Simulation summary

crystal & space group & case & theory & remark & result \\
\hline
Sn$_2$W & P6$_2$22 & (0001)-oriented surface, 5.0 Å film & HSEsol & doubtful: the k-mesh, or the interpolation on it, may be too coarse & vacuum work function 4.44 eV \\
rock-salt ITl & - & (001)-oriented surface, 3.6 Å film & SCAN & doubtful: it includes the strain energy of another functional's geometry & E$_{surf}$ 0.15 J m⁻² \\
HfO$_8$V$_2$W & Pmmm & - & DFT (LDA) & - & calculated E$_g$ 0.00 eV \\
AlGaHfMoO$_8$ & Cm & - & WC & doubtful & hole eff. mass (directional harmonic avg.) 6.049 m_e \\
Mn$_2$P$_2$S$_3$Te$_3$ & Cm & - & DFT (PBE) & doubtful: it includes the strain energy of another functional's geometry & ΔH$_f$ -0.25 eV per atom \\
BiMnSbTe$_4$ & R3m & 2D form, 2 layers & DFT (LDA) & doubtful & electron affinity (EA) 4.19 eV \\
rhombohedral KNbO$_3$ & - & calcium incorporated on the potassium sublattice, 1 in 7 & PET-OMat-S (machine-learned potential) & - & substitution energy -1.86 eV \\
Si5Ge7N16 & P1 & C substituting for N (site 10 of 16), 1 in 16 & HSE06@PBE & - & calculated energy separation between the highest filled and lowest empty states 2.319 eV; total spin magnetic moment of the cell 1 μB; largest on-site spin moment 0.242 μB \\
LuTaO4 & P2/c & (001) surface, 10.5 Å film & DFT (PBE) & - & calculated minimum vertical band gap 3.490 eV \\
AlBN$_2$ & P-4m2 & lead incorporated on the aluminum sublattice, 1 in 8 & hybrid DFT (HSE06) & - & calculated largest E$_g$ near the Fermi energy 2.637 eV; calculated energy separation between the highest filled and lowest empty states 1.196 eV; total spin magnetic moment of the cell 1 μB; largest on-site spin moment 0.158 μB \\
BiSb3Se2Te4 & Pm & - & MACE-MPA-0+D3(BJ) (machine-learned potential) & - & Voigt–Reuss–Hill shear modulus 17.81 GPa; polycrystalline Young's modulus (Hill) 45.44 GPa; Poisson's ratio (Voigt–Reuss–Hill average) 0.276 \\
Ge$_4$Si$_3$Sn & P-43m & antimony incorporated on the silicon sublattice, 1 in 12 & mBJ & - & calculated largest E$_g$ near the Fermi energy 0.702 eV; calculated energy separation between the highest filled and lowest empty states 0.000 eV \\